First-principles data

We ran r²SCAN on ZrRh4Zn2Si (P4/mmm) and found that its B0 is 210 GPa.
We ran r²SCAN on orthorhombic Na2B2S5 (No. 62) and found that its B0 is 16 GPa.
When orthorhombic NbRb3S4 (No. 62) is calculated with r2SCAN+rVV10, the B0 is 20 GPa.
We ran r²SCAN on tetragonal InAu2Pd5 (No. 139) and found that its B0 is 166 GPa.
When trigonal VRuCl6 (No. 157) is calculated with r2SCAN+U+rVV10, the B0 is 18 GPa.
When orthorhombic Ga6Co5Mn (No. 71) is calculated with r²SCAN, the B0 is 165 GPa.
We ran r²SCAN on triclinic Hf3Lu4O12 (No. 2) and found that its B0 is 185 GPa.
We ran r²SCAN on cubic Au3Cs4 (No. 220) and found that its B0 is 11 GPa.
We ran r²SCAN on Mg2Ag2Zn3 (C2/m) and found that its B0 is 70 GPa.
When monoclinic CeTlP2S6 (No. 14) is calculated with r²SCAN, the B0 is 27 GPa.
When MgNi3In2 (P6/mmm) is calculated with r²SCAN, the B0 is 108 GPa.
When rhombohedral Co8Zr3Y (No. 160) is calculated with r²SCAN, the B0 is 151 GPa.